{"compound": "AlIn6P7", "space_group": "R3m", "method": "PET-OMAD-S (machine-learned potential)", "formation energy from the elements [eV/atom]": -0.24}
{"compound": "WTa3As4", "space_group": "Cm", "method": "MACE-MPA-0 (machine-learned potential)", "formation energy from the elements [eV/atom]": -0.35}
{"compound": "xenon(II) fluoride", "space_group": "Fm-3m", "experimental value": "XeF2 (solid, I4/mmm): formation enthalpy -164 kJ/mol (298 K)", "method": "rVV10", "remark": "doubtful: a missing or small moment may come from starting with too little spin, or none", "formation energy from the elements [eV/atom]": -0.02}
{"compound": "Ag4Au5Cu", "space_group": "P2/m", "method": "PET-OMat-S (machine-learned potential)", "formation energy from the elements [eV/atom]": -0.06}
{"compound": "HgZn2MgSe4", "space_group": "Ama2", "method": "PBEsol", "formation energy from the elements [eV/atom]": -0.67}
{"compound": "SbP5", "space_group": "Cm", "method": "r2SCAN+rVV10", "remark": "doubtful: it includes the strain energy of another functional's geometry", "formation energy from the elements [eV/atom]": 0.11}
{"compound": "GePtS2Te2", "space_group": "P-3m1", "method": "PET-OMat-S (machine-learned potential)", "remark": "doubtful: it includes the strain energy of another functional's geometry", "formation energy from the elements [eV/atom]": -0.22}
{"compound": "Ru2Mo3", "space_group": "R-3m", "method": "LAK", "remark": "doubtful: it includes the strain energy of another functional's geometry", "formation energy from the elements [eV/atom]": 0.28}
{"compound": "MgBa2S2Br2", "space_group": "I4/mmm", "method": "LDA", "formation energy from the elements [eV/atom]": -2.18}
{"compound": "PtFe3", "space_group": "P4/mmm", "method": "PET-OMat-S (machine-learned potential)", "formation energy from the elements [eV/atom]": -0.08}
{"compound": "PtIrGe2Si2", "space_group": "R-3m", "method": "r2SCAN-L", "remark": "doubtful: it includes the strain energy of another functional's geometry", "formation energy from the elements [eV/atom]": -0.24}
{"compound": "GaCa2AgTe4", "space_group": "I-42m", "method": "N12", "formation energy from the elements [eV/atom]": -0.67}
{"compound": "BeSnPb2Te4", "space_group": "C2/m", "method": "SOGGA", "remark": "doubtful: it includes the strain energy of another functional's geometry", "formation energy from the elements [eV/atom]": -0.17}
{"compound": "Nb2PtS4Se2", "space_group": "C2/m", "method": "rVV10", "formation energy from the elements [eV/atom]": -0.86}
{"compound": "Nb4HfCN4", "space_group": "R3m", "method": "PBEsol", "formation energy from the elements [eV/atom]": -1.27}
{"compound": "Co9B2Ge4", "space_group": "I-42m", "method": "BEEF-vdW", "remark": "doubtful: it includes the strain energy of another functional's geometry", "formation energy from the elements [eV/atom]": -0.18}